DFT results

We ran RPBE//rev-vdW-DF2 on CH3O(ads) on tetragonal MoSi2(112), Si termination (periodic surface cell of 1.24 square nanometres) (remark: not checked against measurements) and found that its adsorbate formation energy, averaged over all adsorbates at 0.8/nm², with respect to CH4(g), H2O(g) and H2(g) is 0.21 eV, its adsorbate formation energy, averaged over all adsorbates at 2.4/nm², with respect to CH4(g), H2O(g) and H2(g) is 0.28 eV and its adsorbate formation energy, averaged over all adsorbates at 4.8/nm², with respect to CH4(g), H2O(g) and H2(g) is 0.33 eV.